DFT (r2SCAN) predicts that an O₆Os₂Sr(10-11) slab (P-31m) (6.8 Å thick film) has a surface energy of 0.72 J/m².
DFT (r2SCAN) gives an AlCoCu₅(11-20) slab (R3m) (5.1 Å thick film) a surface energy of 1.68 J/m².
PET-OMAD-S (machine-learned potential) gives an Au₄Ca₅Pd(1 1 0) slab (P4/mmm) (7.5 Å thick film) a surface energy of 0.66 J/m².
PET-OMAD-S (machine-learned potential) gives a Nb₃Ta₄(0001) slab (R-3m) (6.6 Å thick film) a surface energy of 2.71 J/m².
hybrid DFT (HSE06) predicts that a CdHg₂SSe₂(1 0 0) slab (Cmc2₁) (12.8 Å thick film) has a surface energy of 0.13 J/m².
SevenNet-l3i5 (machine-learned potential) predicts that a tetragonal F₂Mg(1 1 0) slab (16.4 Å thick film) has a surface energy of 0.58 J/m².
PBEsol+D3(BJ) gives a BaMgS₂(1 0 0) slab (Pnma) (14.3 Å thick film) (remark: doubtful: it includes the strain energy of another functional's geometry) a surface energy of 0.86 J/m².
PET-OMAD-S (machine-learned potential) predicts that the (100) surface of InAl5As6 (C2) (18.3 Å film) has a surface energy of 0.77 J/m².
DFT (LDA) gives a Br₄Cl₂K₂Nb(0 0 1) slab (C2/m) (5.9 Å thick film) (remark: doubtful: it includes the strain energy of another functional's geometry) a surface energy of 0.16 J/m².
PET-OMAD-S (machine-learned potential) predicts that an AgPtRu₂(11-20) slab (R3m) (8.1 Å thick film) has a surface energy of 2.35 J/m².
hybrid DFT (HSE06) predicts that an As₄Sc₅Se(0 1 0) slab (Immm) (5.4 Å thick film) (remark: doubtful: it includes the strain energy of another functional's geometry) has a surface energy of 0.68 J/m².
DFT (PBEsol) gives an O₃SeSr(1 0 0) slab (P2₁/m) (8.4 Å thick film) a surface energy of 0.62 J/m².
vdW-DF2 gives a CoFeSi(0 1 0) slab (Pnma) (5.6 Å thick film) (remark: doubtful: it includes the strain energy of another functional's geometry) a surface energy of 1.35 J/m².
PET-OMat-S (machine-learned potential) predicts that the (100) surface of Fe2NiAs (I-4) (9.1 Å film) has a surface energy of 1.34 J/m².
hybrid DFT (HSE06) gives an AgBaMg(1 0 0) slab (I4/mmm) (9.4 Å thick film) (remark: doubtful: it includes the strain energy of another functional's geometry) a surface energy of 0.49 J/m².
DFT (r2SCAN) predicts that a GeV₇(1 0 0) slab (I4/mmm) (8.4 Å thick film) has a surface energy of 2.52 J/m².
PET-MAD-S 1.6 (machine-learned potential) predicts that a BiLa₂Te(0 0 1) slab (I4₁/amd) (9.7 Å thick film) has a surface energy of 0.50 J/m².
PET-OMat-S (machine-learned potential) predicts that a ClMnO₃Sr₂(1 0 0) slab (P4/nmm) (3.9 Å thick film) has a surface energy of 0.63 J/m².
DFT (PBEsol) gives a CNY₄(1 1 0) slab (Imma) (10.0 Å thick film) a surface energy of 1.01 J/m².
hybrid DFT (HSE06) predicts that the (010) surface of Ga5PAs3Sb (Cm) (4.0 Å film) has a surface energy of 0.49 J/m².
DFT (PBEsol) gives the (11-20) surface of MgZnS2 (P3m1) (9.7 Å film) a surface energy of 0.51 J/m².
DFT (PBEsol) gives a Na₂PtTe₂(0 1 0) slab (Cmc2₁) (11.4 Å thick film) a surface energy of 0.39 J/m².
r2SCAN+rVV10 gives the (110) surface of RhCo (I41/amd) (5.1 Å film) a surface energy of 2.62 J/m².
hybrid DFT (HSE06) gives a Mo₂RhV₃(1 0 1) slab (P4/mmm) (11.5 Å thick film) (remark: doubtful: it includes the strain energy of another functional's geometry) a surface energy of 3.01 J/m².
r2SCAN+SOC predicts that the (110) surface of Au4Ag (C2/m) (6.9 Å film) (remark: doubtful: it includes the strain energy of another functional's geometry) has a surface energy of 1.18 J/m².
TM predicts that a Si₃TaTi₂(1 0 0) slab (P2/m) (5.6 Å thick film) (remark: doubtful: it includes the strain energy of another functional's geometry) has a surface energy of 2.13 J/m².
hybrid DFT (HSE06) predicts that an AlGaPd(1 0 0) slab (I4mm) (5.0 Å thick film) (remark: doubtful: it includes the strain energy of another functional's geometry) has a surface energy of 1.24 J/m².
hybrid DFT (HSE06) predicts that a MnTi₂Zr(1 1 0) slab (P4/mmm) (8.5 Å thick film) (remark: doubtful: it includes the strain energy of another functional's geometry) has a surface energy of 2.07 J/m².
DFT (LDA) gives a FeTi₄(1 0 1) slab (I4/m) (11.0 Å thick film) (remark: doubtful: it includes the strain energy of another functional's geometry) a surface energy of 2.45 J/m².
DFT (PBEsol) gives an AlIr₂W(1 1 0) slab (P4/mmm) (8.0 Å thick film) a surface energy of 3.16 J/m².
DFT (PBEsol) predicts that an Al₂NbNi(1 0 0) slab (I-4m2) (5.7 Å thick film) has a surface energy of 2.09 J/m².
DFT (r2SCAN) gives an AlCaNi(0 1 0) slab (Pbcm) (15.0 Å thick film) a surface energy of 1.46 J/m².